Cd4SSe2Te (space group Pm), +2% biaxial strain in the (001) plane, other dimensions held by PBEsol → mean biaxial stress (tension positive) 2.062 GPa
Ga2AlN3 (space group P3m1), +4.5% biaxial strain in the (0001) plane, other dimensions held by PBEsol → mean nearest-neighbour (NN) spacing 1.956 Å, shortest Ga–neighbor distance in the first coordination shell 1.971 Å, distance from Ga to its farthest first-shell neighbor 2.007 Å
La2ScAl3O9 (space group P-3m1) by MACE-MPA-0 (machine-learned potential) (remark: without LO-TO splitting) → highest phonon wavenumber at q = 0 (without LO–TO splitting) 791 cm-1
Li2SnN2 (space group P-3m1) by PBE → G_VRH 85.41 GPa, E_VRH 204.8 GPa, elastic stiffness coefficient c11 264.1 GPa, elastic stiffness coefficient c12 74.40 GPa, elastic stiffness coefficient c13 46.62 GPa
ZrTi3Si4 (space group Pm) by PBE → mass per unit volume 4.594 g cm⁻³, mean nearest-neighbour (NN) spacing 2.518 Å, unit cell dimension a 5.099 Å, b-axis length 3.687 Å, unit-cell edge length c 6.676 Å, β (conventional cell) 90.61 °
Ti4C3 (space group R-3m), +1.5% biaxial strain in the (10-10) plane by PET-OMAD-S (machine-learned potential) → V/N 12.6 Å³ per atom
S (space group Pm-3m) by LDA → density of states within about 0.2 eV of the Fermi energy 0.444 states/eV per atom
α-MnTe by SCAN → highest spin magnetic moment among all atomic sites 4.218 Bohr magnetons; vs experimental value: ordered moment = 5 μB (NiAs type, for Mn)